First-principles data

At the r2SCAN+SOC level, tungsten (W) in Ibam shows a mean density of states in a window of roughly ±0.2 eV centred on E_F of 0.796 states/eV per atom.
At the rev-vdW-DF2 level, aluminum monotelluride (AlTe) in Fm-3m shows a mean density of states in a window of roughly ±0.2 eV centred on E_F of 0.446 states/eV per atom, an average Fermi velocity of 9.819 10⁵ m/s and a relative energy E_rel (reference: R3m structure) of 131.8 meV atom⁻¹.
At the r2SCAN meta-GGA level, SnCdS2 in Amm2 shows a mean density of states in a window of roughly ±0.2 eV centred on E_F of 0.157 states/eV per atom and an average Fermi velocity of 3.838 10⁵ m/s.
According to v2-sregTM, ZrTiSi in I4/mmm (+1.2% biaxial strain in the (001) plane) has a mean density of states in a window of roughly ±0.2 eV centred on E_F of 1.019 states/eV per atom.
At the DFT (PBEsol) level, PdPtF6 in R-3 shows a mean density of states in a window of roughly ±0.2 eV centred on E_F of 1.167 states/eV per atom.
According to DFT-LDA, Al3Cu4Hf in P4/mmm (on the lattice of HfIr4Al3) has a mean density of states in a window of roughly ±0.2 eV centred on E_F of 0.302 states/eV per atom.
At the rVV10 level, CZTS (Cu2ZnSnS4) in P-42m shows a mean density of states in a window of roughly ±0.2 eV centred on E_F of 0.118 states/eV per atom.
According to optB88-vdW, GaMoNbSc in P4mm (+1% biaxial strain in the (110) plane, other dimensions held) has a mean density of states in a window of roughly ±0.2 eV centred on E_F of 0.718 states/eV per atom, an average Fermi velocity of 3.035 10⁵ m/s, a strain energy per atom of 2.870 meV atom⁻¹ and an average in-plane stress (tensile positive) of 2.582 GPa.